First-principles data

Compound, Case, Theory, Remark, Result
"Ru(0001), with a quarter layer of O in hcp hollows (2×2)", "reaction Hf(NMe2)4 → C8H23HfN4* + H* (by C-H scission, on the surface's metal atoms; Hf(NMe2)4 = tetrakis(dimethylamido)hafnium), 1.01 nm² cell", RPBE//r2SCAN+rVV10, not checked against measurements, energy of the adsorbed products relative to the separated reactants 1.50 eV
bare Mo(110), "reaction F* + H* → HF (ligand's removal by adsorbed hydrogen; following HF → F* + H*), 1.12 nm² cell", r2SCAN+rVV10, not checked against measurements, "overall reaction energy, products separated 2.30 eV; reaction energy with products still adsorbed 1.89 eV; energy cost of desorbing the gaseous product from the surface 0.41 eV"